AgPbS4SnY [P2/m] by HSE06 (remark: doubtful: it includes the strain energy of another functional's geometry) → ΔE_mix vs. P2/m YAgSn2S4 and P2/m YAgPb2S4 -8.822 meV atom⁻¹